At the r2SCAN meta-GGA level, an O atom (bonded to 2 In and 2 Zn; 2.88 Å from the defect) at an O vacancy (charge 0; the missing O was bonded to 1 In, 1 Ga and 2 Zn; nearest metals Zn at 1.8 Å, Ga at 1.9 Å, In at 2.0 Å, Zn at 2.5 Å and Zn at 3.7 Å) in a-InGaZnO4 model prepared by cooling at 270 K/ps (remark: such values missed their lab check; a learned potential made the glass) shows a NQCC C_Q for ¹⁷O of 1.97 MHz and a quadrupole asymmetry parameter η of 0.53.